Computed values

Compound, Space group, System, Theory, Remark, Result
hexagonal HfMn₂, "P6₃/mmc, No. 194", biaxially strained by +2% in the (112̄0) plane, PBEsol+SOC, -, density of states N(E) averaged over approximately E_F ± 0.4 eV 1.239 states/eV per atom
Nb8C5, R-3m, -, DFT (r2SCAN), -, density of states N(E) averaged over approximately E_F ± 0.4 eV 0.458 states/eV per atom
monoclinic RuRhAl₂, "Pm, No. 6", -, DFT (r2SCAN), -, density of states N(E) averaged over approximately E_F ± 0.4 eV 0.309 states/eV per atom; ΔE (vs. P2/m phase) -3.66 meV per atom
Ga4Al2N5P, P3m1, -, PBE+D3(BJ)+SOC, -, density of states N(E) averaged over approximately E_F ± 0.4 eV 0.049 states/eV per atom
hexagonal Zr₃Ta₂Si₃, "P6₃/mcm, No. 193", -, DFT (PBEsol), -, density of states N(E) averaged over approximately E_F ± 0.4 eV 0.552 states/eV per atom
tetragonal K₂La₂V₃O₁₀, "I4/mmm, No. 139", -, DFT (PBE), -, density of states N(E) averaged over approximately E_F ± 0.4 eV 0.377 states/eV per atom; electron spin polarization in an energy window around E_F 65.64 %; maximum site-projected spin moment 1.078 μ_B
cubic stannic selenide (SnSe₂), "Fd3̄m, No. 227", in the SnS₂ lattice, DFT-LDA, -, density of states N(E) averaged over approximately E_F ± 0.4 eV 0.315 states/eV per atom
orthorhombic HgSnMgO₃, "Pmm2, No. 25", under 12 GPa, SCAN, doubtful, density of states N(E) averaged over approximately E_F ± 0.4 eV 0.081 states/eV per atom